| Formula | Symmetry | System | Functional | Remark | Result | lab value |
|---|---|---|---|---|---|---|
| Rb2CaZnF6 | P4/mmm, no. 123 | - | PET-MAD-S 1.6+D3(BJ) (machine-learned potential) | - | elastic stiffness c44 26.11 GPa | - |
| Al4SbPAs2 | Pm, no. 6 | (001) plane strained biaxially by -3% | GGA-PBEsol | without LO-TO splitting | highest optical phonon frequency at Γ 416 cm^-1 | - |
| Al3P2As | P-3m1, no. 164 | - | PET-OMAD-S (machine-learned potential) | - | bulk elastic modulus 95 GPa | - |
| In | R-3m, no. 166 | - | MACE-MPA-0 (machine-learned potential) | - | lowest optical phonon frequency at Γ (imaginary shown as negative) 15.27 cm^-1 | - |
| Hf2Nb3N5 | R-3m | - | GGA-PBEsol | - | cell volume per atom 11 Å³/atom | - |
| TaW3Si3Ge | Pmm2, no. 25 | under biaxial strain of -2.4% in the (100) plane, other dimensions fixed | DFT-LDA | - | DOS near EF (about ±0.2 eV) 0.505 states/eV per atom | - |
| CdSc2Te4 | I-4, no. 82 | -3% [001] uniaxial strain | GGA-PBE | - | cell volume per atom 38 Å³/atom | - |
| monoclinic WO3 | P2_1/c, no. 14 | (001) plane strained biaxially by +1% | GGA-PBEsol | doubtful | hole effective mass (harmonic mean over directions) 1.733 m0 | - |
| Ga2TeSe | P-3m1, no. 164 | (0001) plane strained biaxially by +1% | PBE+D3(BJ) | - | cell volume per atom 28 Å³/atom | - |
| Ta2O5 | P2_1/m, no. 11 | - | PBE+D3(BJ) | doubtful | lattice parameter c 6.903 Å; conventional-cell β 90.42 deg | - |
| HfV2O6 | C2, no. 5 | - | GGA-PBEsol | - | formation enthalpy -2.6 eV/atom | - |
| GaP | R-3m | - | MACE-MPA-0 (machine-learned potential) | - | lowest optical phonon frequency at Γ (imaginary shown as negative) 77.24 cm^-1 | - |
| 1T-SnSe2 | - | under biaxial strain of +2% in the (0001) plane, other dimensions fixed | PBEsol+D3(BJ) | - | strain energy per atom 8.317 meV/atom; avg. in-plane stress (+ = tension) 2.704 GPa | - |
| VMo2TaC4 | R3m, no. 160 | (10-10) plane strained biaxially by -3% | GGA-PBE | - | cell volume per atom 10 Å³/atom | - |
| CoAgSn2 | P-3m1, no. 164 | - | MACE-MPA-0 (machine-learned potential) | - | Voigt–Reuss–Hill shear modulus 32.90 GPa; Young's modulus E in the Hill approximation 86.18 GPa; elastic stiffness c11 112.2 GPa; elastic stiffness c12 55.13 GPa; elastic stiffness c13 51.84 GPa; elastic stiffness c33 139.5 GPa | - |
| Sr2HfRuO6 | P4/mmm, no. 123 | 2 GPa | GGA-PBE | - | lattice parameter along the a axis 4.035 Å; lattice parameter c 8.089 Å; D_calc 6.947 g/cm3; avg. NN distance rNN 2.166 Å; ⟨dNN⟩ (Hf site, 6-fold coordination) 2.032 Å | - |
| In2AlAs2Sb | Imm2, no. 44 | -1% [001] uniaxial strain | CHGNet 0.3.0 (machine-learned potential) | - | lowest optical phonon frequency at Γ (imaginary shown as negative) 23.87 cm^-1 | - |
| FeNiB | Fmmm, no. 69 | +3% [001] uniaxial strain | GGA-PBEsol | - | magnetization M 0.5 μB per atom | - |
| SrSnHfZrO6 | R3m, no. 160 | - | GGA-PBE | - | formation enthalpy -2.9 eV/atom | - |
| In4Al2N5P | Cm, no. 8 | (001) plane strained biaxially by +3.6% | GGA-PBEsol | - | lattice parameter along the a axis 18.97 Å; length of lattice vector b 3.534 Å; lattice parameter c 5.632 Å; D_calc 5.407 g/cm3; avg. NN distance rNN 2.100 Å; shortest In nearest-neighbour distance 2.140 Å | - |
| Ru2CoNi | P4/mmm | - | rSCAN | - | magnetization M 0.6 μB per atom | - |
| TaWAs2Cl2 | P-6m2 | at 2 GPa | r2SCAN+D3(BJ) | - | DOS near EF (about ±0.2 eV) 0.509 states/eV per atom | - |
| Ag | Fm-3m, no. 225 | - | EAM (force field) | - | Voigt–Reuss–Hill shear modulus 29.83 GPa; Young's modulus E in the Hill approximation 81.69 GPa; elastic stiffness c11 124.7 GPa; elastic stiffness c12 93.78 GPa; elastic stiffness c44 46.23 GPa; ν_VRH 0.369 | shear modulus = 30.3 GPa (293 K, isotropic aggregate), Young's modulus = 83 GPa (fcc), C11 = 120 GPa (fcc, single crystal, 298 K), C12 = 91.5 GPa (single crystal, 293 K, ultrasonic), C44 = 46 GPa (single crystal, 300 K), Poisson's ratio = 0.37 (fcc) |
| AgCuAl2 | P-6m2, no. 187 | - | PET-OMat-S (machine-learned potential) | - | lowest optical phonon frequency at Γ (imaginary shown as negative) 67.61 cm^-1 | - |
| SiGe7 | P3m1 | -4.5% uniaxial strain along [0001], other dimensions held | GGA-PBEsol | - | lowest optical phonon frequency at Γ (imaginary shown as negative) 42.07 cm^-1 | - |
| ZnN4H8Br2 | C2/m, no. 12 | (001) plane strained biaxially by +1% | r²SCAN | - | first-shell Br bond distance (max.) 2.524 Å; lattice strain Δd/d0 of the (001) planes -0.496 % | - |
| SnGeSi10 | Cm | - | SevenNet-0 (machine-learned potential) | - | lowest optical phonon frequency at Γ (imaginary shown as negative) 82.32 cm^-1 | - |
| InGaCdO4 | R3m, no. 160 | - | GGA-PBE | doubtful | hole effective mass (harmonic mean over directions) 0.857 m0 | - |
| FeAs2CrP6 | C2/c, no. 15 | - | GGA-PBE | - | lattice parameter along the a axis 5.233 Å; length of lattice vector b 10.82 Å; lattice parameter c 11.48 Å; conventional-cell β 93.90 deg | - |
| W2BSi | P-6m2, no. 187 | at the lattice parameters of W2CSi | GGA-PBEsol | - | DOS near EF (about ±0.2 eV) 0.676 states/eV per atom; average electron speed at the Fermi level 3.656 10⁵ m/s | - |
| LiPdIn2 | Fm-3m, no. 225 | - | GGA-PBE | - | cell volume per atom 18 Å³/atom | - |
| Al3PAs2 | Imm2, no. 44 | - | RPBE | - | lowest optical phonon frequency at Γ (imaginary shown as negative) 99.61 cm^-1 | - |